DFT results

At the RPBE//r2SCAN+rVV10 level, the etch step *AlCl + *O + HF(g) + HF(g) → *AlCl-F + *O-H + HF(g) (HF splitting its H-F bond over AlCl and O, with a second HF as the proton's relay) on chlorinated (0001) face of α-phase Al₂O₃ with surface densities of 5.1 nm⁻² for terminal Cl and 5.1 nm⁻² for μ-OH (simulation box with 1.37 nm² in-plane area) (remark: not checked against measurements) shows a ΔE_ads of the co-adsorbed reactant pair (negative if favorable) of 0.07 eV, a net energy change from isolated reactants to isolated products of 0.02 eV, an energy of the separated products relative to the separated reactants for the best site found of -0.10 eV, a ΔE (separated reactants → adsorbed products) of -0.04 eV and a desorption energy E_des of the volatile product of 0.06 eV. At the r2SCAN+rVV10 level, H₂O adsorbate on the (101) surface of α-cristobalite SiO₂ bearing 2.4 Me3SiO– and 2.4 OH groups per nm² (intact molecule, surface coverage 0.61 nm^-2) (remark: not checked against measurements; one of several forms of this termination) shows a ΔE_ads (negative means binding) of -0.82 eV. According to rev-vdW-DF2, decomposition of surface-bound cyclo[CH(SiH)CHCHCHCH] to surface cyclopentadienyl and surface SiH on CoSi₂(111) terminated by Si (remark: this method missed its lab check; the barrier may be too low, as DFT didn't follow the whole path) has a forward activation barrier from the adsorbed reactant of 0.92 eV. At the HSE06 level, an O vacancy holding one H (charge 0; as H on metal; the missing O was bonded to 3 Ga; nearest metals Ga at 2.2 Å, Ga at 2.4 Å, Ga at 2.6 Å, Ga at 3.1 Å and Ga at 3.3 Å) in glassy Ga₂O₃ (remark: not checked against measurements; a learned potential made the glass) shows an energy above the average of the two neighbouring charge states (positive values indicate a form that is never stable) of 1.05 eV. At the ωB97M-V//ωB97X-D3(BJ) level, the gas-phase ion-pair formation e⁻ + ZnMe(OSiMe3) → ZnMe⁺ + OSiMe3⁻ + e⁻ (remark: not checked against measurements) shows a 0 K thermochemical threshold energy of 8.95 eV. At the PBE0-D3(BJ) level, the gas-phase reaction PH2(iPr) → PH3 + propene shows a size of the imaginary frequency along the reaction coordinate at the transition state of 1200 1/cm, an interatomic distance between carbon and hydrogen in the transition state, for the bond that breaks of 1.341 Å, an interatomic distance between phosphorus and carbon in the transition state, for the bond that breaks of 2.598 Å and an internuclear distance of the partially formed P-H bond in the activated complex of 1.723 Å. At the PBEsol level, substitutional P at the Al site of the Σ5 (310)[001] symmetric tilt grain boundary in CsCl-type IrAl (areal solute density 1/0.85 nm⁻²) (remark: not checked against measurements) shows a min E_seg vs. substitutional solute in bulk IrAl (E_seg < 0: segregation favored) of -1.93 eV. At the RPBE//rev-vdW-DF2 level, the reaction SiCl3F* → SiCl2F* + Cl* on Si-terminated PtSi(011) (axes b < a < c) (remark: not checked against measurements) shows a reaction energy relative to isolated adsorbed species, without coadsorbate interactions of -1.31 eV. At the CCSD(T)//ωB97X-D3(BJ) level, the gas-phase dissociative ionization e⁻ + BMe2(NMe3) → BMe2⁺ + NMe3 + 2 e⁻ (remark: not checked against measurements) shows a 0 K thermochemical threshold energy of 7.20 eV. According to HSE06 (partly with r2SCAN force constants) + T-matrix and Boltzmann transport, substitutional copper (Cu_C) in C (#227) (charge state -1, 2 unpaired electrons, free-carrier scattering neglected, defect concentration 1 × 10²⁰ cm⁻³) (remark: the same calculation in r2SCAN missed its lab check on dopants that give free carriers; leaves out scattering by the defect's spin or reorientation; rough, as its spin state depends on the k-points) has a mode-averaged phonon-defect scattering rate at ν = 4 THz of 4.3 ns⁻¹, a mode-averaged phonon-defect scattering rate at ν = 6 THz of 280 ns⁻¹, a mode-averaged phonon-defect scattering rate at ν = 8 THz of 500 ns⁻¹, a mode-averaged phonon-defect scattering rate at ν = 12 THz of 200 ns⁻¹, a mode-averaged phonon-defect scattering rate at ν = 16 THz of 150 ns⁻¹ and a mode-averaged phonon-defect scattering rate at ν = 24 THz of 120 ns⁻¹. At the r2SCAN-D4/SMD//B3LYP-D4 with no outer waters level, the reaction [Cr(H₂O)₆]³⁺ + F⁻ ⇌ [CrF(H₂O)₅]²⁺ + H₂O in aqueous solution (remark: the same calculation in ωB97M-V/SMD missed its lab check; the method's mean absolute error on like measurements is 8.8 log units) shows a decadic logarithm of the complexation constant at 25 °C of 26.2. At the PBEsol + Landauer transport level, substitutional Si (Ni site) at the (011) twin boundary of NiSi in the MnP structure (solute coverage 3.01 atoms/nm²) (remark: the same calculation in r2SCAN missed its lab check on pure metals' clean boundaries; may not be converged) shows a solute contribution to the specific grain boundary resistance of 0.23 fΩ m², an areal resistance of 2.01 fΩ m², an average probability of electron reflection of 53.4 % and a G/A (Landauer) of 0.2658 ×10¹⁵ S/m². At the PBE0-D3(BJ)//ωB97X-D3(BJ) level, the CHF₂⁻ + CF₃CH₂ fragmentation channel in DEA to gaseous CF₃CH₂CHF₂ (parent molecule: 1,1,1,3,3-pentafluoropropane) (remark: not checked against measurements) shows a 0 K thermochemical threshold energy of 3.40 eV. According to ωB97M-V//ωB97X-D3(BJ), the gas-phase ion-pair formation e⁻ + c-C4F7 → c-C4F6⁺ + F⁻ + e⁻ (parent molecule: heptafluorocyclobutyl radical) (remark: not checked against measurements) has a 0 K thermochemical threshold energy of 9.90 eV. At the ωB97M-V//ωB97X-D3(BJ) level, the gas-phase dissociative electron attachment e⁻ + MoF5(OH) → MoF4(OH) + F⁻ (remark: not checked against measurements) shows a 0 K thermochemical threshold energy of -0.01 eV. At the RPBE//r2SCAN+rVV10 level, the reaction O-H* + SiMe3(NMe2) → O-SiMe3* + HNMe2 (first ligand exchange) on hydroxylated hexagonal La2O3(0001), with 10.0 OH per nm² (1.20 nm² cell) (remark: not checked against measurements) shows an adsorption energy prior to reaction, negative for binding of 0.26 eV, an E(separated products) − E(separated reactants) of -0.52 eV, a ΔE_rxn from the separated reactants to the adsorbed products, prior to desorption of -0.52 eV and a desorption energy of the gas-phase product of -0.01 eV.